{"formula": "ordered MgTe0.75Se0.25", "sg": "P-4m2", "xc": "r2SCAN and r2SCAN+rVV10", "remark": "signs depend on the cell's orientation", "electronic term of the EO tensor element r13 [pm/V]": -1.39, "electronic term of the EO tensor element r51 [pm/V]": -1.39}